| crystal | system | functional | remark | result |
|---|---|---|---|---|
| InGaZnO4 in the amorphous phase | Ga atom (bonded to 5 O; 2.80 Å from the defect) at interstitial H (charge -1; as a hydroxyl; nearest metals In at 2.6 Å, Zn at 2.6 Å, Ga at 2.7 Å, Ga at 2.8 Å and In at 3.0 Å) | DFT-r2SCAN | such values missed their lab check; a learned potential made the glass; metals trap two of the electrons, and in HSE06 such forms are almost never as stable as charge +1; includes a lasting rearrangement of the glass; the sign means little, as η is near 1 | quadrupole coupling C_Q of ⁷¹Ga -22.4 MHz; field-gradient asymmetry η 0.90 |
| the gas-phase dissociation BH2(NH3) → BH(NH3) + H | - | CCSD(T)//ωB97X-D3(BJ) | not checked against measurements; a ground state's spin is unsure; spin-contaminated | bond dissociation energy at 0 K 4.15 eV |
| H atom transfer from adsorbed NH3 to the Al-terminated θ-CuAl2(001) surface, leaving NH2* | - | r2SCAN+rVV10//rev-vdW-DF2 | the same calculation in rev-vdW-DF2 missed its lab check | activation barrier from the adsorbed reactant 0.93 eV; energy of the transition state relative to the gas-phase reactant -0.08 eV |
| CaTiO3-based perovskite alloy with 1 La on the Ca sublattice and 1 Ga on the Ti sublattice per 8 formula units | P1, one SQS, σij = 0, pseudocubic frame with a ≤ b ≤ c | DFT-PBEsol | the same calculation in PBEsol on the r2SCAN+rVV10 structure missed its lab check | optical permittivity along a 5.94; optical permittivity along b 5.93; optical permittivity along c 5.94 |
| the reaction cyclo[CH2CH2CH2CH2CHCH]* → cyclo[CH2CH2CH2CHCHCH]* + H* on Ru(10-11) | - | rev-vdW-DF2 | this method missed its lab check | activation barrier from the adsorbed reactant 0.17 eV; energy of the transition state relative to the gas-phase reactant -1.54 eV |
| t-HfO2:Sc (P42/nmc) with 6.25% Sc on the cation sublattice and 1.56% charge-compensating V_O on the O sublattice | relaxed lattice parameters and positions (zero stress), one Hf30Sc2O63 SQS, no configurational averaging | DFT-PBEsol | the same calculation in r2SCAN+rVV10 missed its lab check | energy relative to the polar Pca21 phase 53.5 meV per formula unit |
| AlN (wurtzite), Zn content 4.17% and Ta content 2.08% of cation sites | relaxed lattice parameters and positions (zero stress), one Al45Zn2TaN48 SQS, no configurational averaging | r2SCAN+rVV10 | this method missed its lab check | electromechanical coupling kt² 7.2 % |
| gaseous Si(vinyl) | name: vinylsilicon | ωB97M-V//ωB97X-D3(BJ) | not checked against measurements | vertical ionization energy 6.83 eV; adiabatic ionization energy 6.57 eV; vertical electron affinity 0.93 eV; adiabatic electron affinity 0.97 eV; anion vertical detachment energy 1.00 eV |